First-principles data

formula & symmetry & case & functional & result \\
\hline
SeZn & - & -1.6% isotropic strain within the (001) plane & SevenNet-0 (machine-learned potential) & E$_{strained}$ − E$_{unstrained}$ 2.322 meV atom⁻¹; mean in-plane normal stress in the tension-positive convention -0.993 GPa \\
Al$_{3}$Ir & P6$_{3}$/mmc & -1.5% isotropic strain within the (0001) plane & SevenNet-l3i5 (machine-learned potential) & E$_{strained}$ − E$_{unstrained}$ 7.042 meV atom⁻¹; mean in-plane normal stress in the tension-positive convention -4.904 GPa \\
hexagonal La$_{2}$O$_{2}$S & - & +4.5% biaxial strain in (0001), no Poisson relaxation & PET-OMAD-S+D3(BJ) (machine-learned potential) & E$_{strained}$ − E$_{unstrained}$ 46.69 meV atom⁻¹; mean in-plane normal stress in the tension-positive convention 7.370 GPa \\
cubic AsB & - & +2.4% biaxial strain in (110), no Poisson relaxation & DFT-r2SCAN & E$_{strained}$ − E$_{unstrained}$ 17.14 meV atom⁻¹; mean in-plane normal stress in the tension-positive convention 8.268 GPa \\
ZnAl2O4 spinel & Fd-3m & +1.6% uniaxial strain along [001] & PBEsol+D3 & E$_{strained}$ − E$_{unstrained}$ 1.358 meV atom⁻¹; σ (uniaxial, tension positive) 2.933 GPa \\
rock-salt ScAs & Fm-3m & +2.4% biaxial strain in the (001) plane, other dimensions held & MACE-MPA-0 (machine-learned potential) & E$_{strained}$ − E$_{unstrained}$ 14.63 meV atom⁻¹; mean in-plane normal stress in the tension-positive convention 4.407 GPa \\
GeSSe & P3m1 & -1.5% uniaxial deformation along [0001] & PET-OMat-S+D3(BJ) (machine-learned potential) & E$_{strained}$ − E$_{unstrained}$ 0.163 meV atom⁻¹; σ (uniaxial, tension positive) -0.317 GPa \\
ordered Ge$_{0.25}$Si$_{0.75}$ & P3m1 & -1% uniaxial deformation along [0001] & Tersoff (force field) & E$_{strained}$ − E$_{unstrained}$ 1.074 meV atom⁻¹; σ (uniaxial, tension positive) -1.668 GPa \\
fluorite-type AuGa$_{2}$ & - & +3% strain along the [001] axis, no transverse cell relaxation & CHGNet 0.3.0 (machine-learned potential) & E$_{strained}$ − E$_{unstrained}$ 3.317 meV atom⁻¹; σ (uniaxial, tension positive) 1.635 GPa \\
C15 Ir$_{2}$Sr & - & +3% biaxial strain in (001), no Poisson relaxation & PET-MAD-S 1.6 (machine-learned potential) & E$_{strained}$ − E$_{unstrained}$ 30.95 meV atom⁻¹; mean in-plane normal stress in the tension-positive convention 8.482 GPa \\
cubic CdS & F$\bar{4}$3m & +4.5% isotropic strain within the (001) plane & Stillinger-Weber (force field) & E$_{strained}$ − E$_{unstrained}$ 34.09 meV atom⁻¹; mean in-plane normal stress in the tension-positive convention 4.601 GPa \\
perovskite KO$_{3}$Ta & - & -2% isotropic strain within the (001) plane & PET-OMAD-S+D3(BJ) (machine-learned potential) & E$_{strained}$ − E$_{unstrained}$ 16.75 meV atom⁻¹; mean in-plane normal stress in the tension-positive convention -11.33 GPa \\
AuCs & Pm$\bar{3}$m & +1% biaxial strain in (001), no Poisson relaxation & DFT-PBEsol & E$_{strained}$ − E$_{unstrained}$ 0.385 meV atom⁻¹; mean in-plane normal stress in the tension-positive convention 0.326 GPa \\
rutile GeO$_{2}$ & - & +0.75% isotropic strain within the (001) plane & rigid-ion Morse (force field) & E$_{strained}$ − E$_{unstrained}$ 1.606 meV atom⁻¹; mean in-plane normal stress in the tension-positive convention 3.584 GPa \\
ordered Ge$_{0.5}$Si$_{0.5}$C & R3m & -3.6% isotropic strain within the (11$\bar{2}$0) plane & GFN1-xTB (tight binding) & E$_{strained}$ − E$_{unstrained}$ 42.58 meV atom⁻¹; mean in-plane normal stress in the tension-positive convention -16.18 GPa \\
OZn & - & -2.25% isotropic strain within the (0001) plane & PET-MAD-S 1.6 (machine-learned potential) & E$_{strained}$ − E$_{unstrained}$ 8.516 meV atom⁻¹; mean in-plane normal stress in the tension-positive convention -5.163 GPa \\
AlAs & - & -2.4% isotropic strain within the (110) plane & PET-OMat-S (machine-learned potential) & E$_{strained}$ − E$_{unstrained}$ 12.10 meV atom⁻¹; mean in-plane normal stress in the tension-positive convention -3.496 GPa \\
zinc-blende Si$_{0.5}$Ge$_{0.5}$ & - & -2.4% biaxial strain in (001), no Poisson relaxation & DFT-r2SCAN & E$_{strained}$ − E$_{unstrained}$ 16.83 meV atom⁻¹; mean in-plane normal stress in the tension-positive convention -5.484 GPa \\
ordered ZnS$_{0.5}$Te$_{0.5}$ & R3m & +2.25% biaxial strain in (0001), no Poisson relaxation & DFT-PBEsol & E$_{strained}$ − E$_{unstrained}$ 8.302 meV atom⁻¹; mean in-plane normal stress in the tension-positive convention 2.859 GPa \\
Pt & Fm-3m & +3% uniaxial strain along [110] & MACE-MPA-0 (machine-learned potential) & E$_{strained}$ − E$_{unstrained}$ 4.384 meV atom⁻¹; σ (uniaxial, tension positive) 2.541 GPa \\
1T-S$_{2}$Sn & - & -2.25% strain along the [1$\bar{1}$00] axis, no transverse cell relaxation & SevenNet-l3i5+D3(BJ) (machine-learned potential) & E$_{strained}$ − E$_{unstrained}$ 4.411 meV atom⁻¹; σ (uniaxial, tension positive) -2.867 GPa \\
ordered In$_{0.5}$Al$_{0.5}$P & P$\bar{4}$m2 & +1.6% isotropic strain within the (100) plane & GFN1-xTB (tight binding) & E$_{strained}$ − E$_{unstrained}$ 4.575 meV atom⁻¹; mean in-plane normal stress in the tension-positive convention 1.926 GPa \\
Mg$_{2}$Sb$_{2}$Sr & P$\bar{3}$m1 & -1% isotropic strain within the (0001) plane & DFT-PBEsol & E$_{strained}$ − E$_{unstrained}$ 1.749 meV atom⁻¹; mean in-plane normal stress in the tension-positive convention -0.943 GPa \\
galena (PbS) & Fm-3m & +3% biaxial strain in the (001) plane, other dimensions held & PET-OMAD-S (machine-learned potential) & E$_{strained}$ − E$_{unstrained}$ 19.24 meV atom⁻¹; mean in-plane normal stress in the tension-positive convention 3.662 GPa \\
hcp Re & P63/mmc & +1.2% biaxial strain in the (0001) plane & PET-MAD-S 1.6 (machine-learned potential) & E$_{strained}$ − E$_{unstrained}$ 5.980 meV atom⁻¹; mean in-plane normal stress in the tension-positive convention 5.189 GPa \\
Li3Sb & Fm-3m & -0.75% uniaxial strain along [111] & PBEsol+D3(BJ) & E$_{strained}$ − E$_{unstrained}$ 0.351 meV atom⁻¹; σ (uniaxial, tension positive) -0.925 GPa \\
Au$_{2}$S & Pn$\bar{3}$m & +2% biaxial strain in (001), no Poisson relaxation & DFT-PBEsol & E$_{strained}$ − E$_{unstrained}$ 9.197 meV atom⁻¹; mean in-plane normal stress in the tension-positive convention 3.003 GPa \\
hcp Mg & P63/mmc & +1.5% biaxial strain in the (0001) plane & PET-OMAD-S (machine-learned potential) & E$_{strained}$ − E$_{unstrained}$ 2.303 meV atom⁻¹; mean in-plane normal stress in the tension-positive convention 1.062 GPa \\
rhombohedral BaO$_{3}$Ti & - & +1.5% biaxial strain in (0001), no Poisson relaxation & PET-OMAD-S+D3(BJ) (machine-learned potential) & E$_{strained}$ − E$_{unstrained}$ 5.966 meV atom⁻¹; mean in-plane normal stress in the tension-positive convention 4.899 GPa \\
GaSb & - & +2% isotropic strain within the (110) plane & PET-MAD-S 1.6 (machine-learned potential) & E$_{strained}$ − E$_{unstrained}$ 7.308 meV atom⁻¹; mean in-plane normal stress in the tension-positive convention 1.971 GPa \\
AsB$_{2}$N & P$\bar{4}$m2 & -1.5% uniaxial deformation along [110] & DFT-PBEsol & E$_{strained}$ − E$_{unstrained}$ 2.184 meV atom⁻¹; σ (uniaxial, tension positive) -4.920 GPa \\
L12 Cu$_{3}$Pd & Pm$\bar{3}$m & +0.8% isotropic strain within the (001) plane & MEAM (force field) & E$_{strained}$ − E$_{unstrained}$ 0.613 meV atom⁻¹; mean in-plane normal stress in the tension-positive convention 1.002 GPa \\